Simulation summary

Formula	Symmetry	Method	Remark	Result
monoclinic Zn3Al4Cr2O12	C2/m	r2SCAN+U	-	electrons per atom (filled shells, O 2p) 5.2; band centre from the valence band top (filled shells, O 2p) -3.58 eV
C12H8F2OS	P-1	HSE06	-	calculated band gap 3.8 eV
tetragonal ZrVSn	P4/nmm	r²SCAN	-	mean Bader charge (Zr) 1.23 e; mean Bader charge (V) 0.48 e; mean Bader charge (Sn) -1.71 e
Ti2GaC	R3m	r²SCAN	-	electrons per atom (filled shells, Ti 3d) 2.8; band centre from the Fermi level (filled shells, Ti 3d) -2.27 eV; electrons per atom (filled shells, Ga 4s) 1.2; band centre from the Fermi level (filled shells, Ga 4s) -5.84 eV; electrons per atom (filled shells, Ga 4p) 2.3; band centre from the Fermi level (filled shells, Ga 4p) -2.53 eV
orthorhombic Ba2CaS3	Immm	r2SCAN+rVV10 shifted to the HSE06 gap	-	refractive index at 589 nm (along a) 2.21; refractive index at 589 nm (along b) 2.21; refractive index at 589 nm (along c) 2.22
tetragonal ordered RbI0.8Br0.2	I4/mmm	r2SCAN+rVV10	-	mean electron effective mass 0.37 m_e
ThCo2Si2	I4/mmm	r²SCAN	-	nearest neighbours (Co–Si) 2.30 Å; nearest neighbours (Th–Co) 3.12 Å
YNi3As2	P-3m1	r²SCAN	-	mean Bader basin volume (Y) 15.0 Å³; mean Bader basin volume (Ni) 11.9 Å³; mean Bader basin volume (As) 19.1 Å³
orthorhombic Y3Mg2Ir2PtZn	Amm2	r²SCAN	metallic, and in good metals electrons carry most of the heat	bulk over shear modulus 2.86; longitudinal sound speed 4.13 km/s; transverse sound speed 2.02 km/s; mean sound speed 2.27 km/s; Debye temperature 248 K; minimum lattice thermal conductivity 0.62 W/(m K)
KLiAl2I8	P-3	r2SCAN+rVV10	-	field gradient Vzz (K) -0.018 ×10²¹ V/m²; field gradient's asymmetry (K) 0.00; quadrupole coupling size (K) 0.026 MHz; highest NQR line (K) 0.013 MHz; field gradient Vzz (Li) 0.00 ×10²¹ V/m²; field gradient Vzz (Al) -0.184 ×10²¹ V/m²
C6H8CuN10O2	P21/c	r2SCAN+rVV10	-	formation energy -0.1 eV/atom
rhombohedral Ti2Pt3Zn2	R-3m	r²SCAN	-	formation energy -0.8 eV/atom
cubic NaRa2AmO6	Fm-3m	r2SCAN shifted to the HSE06 gap + SOC	-	onset of direct absorption at 10 per μm 4.76 eV; direct absorption at 589 nm 0.00 per μm; efficiency of an ideal solar cell 0.5 μm thick by direct absorption 0.2 %
tetragonal CaNiPdGa2	I-4m2	r²SCAN	-	unscreened plasma energy of free electrons 4.75 eV; least unscreened plasma energy over polarisations 4.51 eV; lowest plasmon 13.29 eV; plasmonic quality −ε1/ε2 at 633 nm 0.61; sunlight absorbed by an opaque piece 33 %; daylight through a 10 nm film 32 %
trigonal GdAg2FeO4	P-3m1	r2SCAN+U	-	calculated band gap 1.6 eV
Ce2BrCl5	Pm	r2SCAN+U	-	band centre from the valence band top (filled shells, Cl 3p) -2.83 eV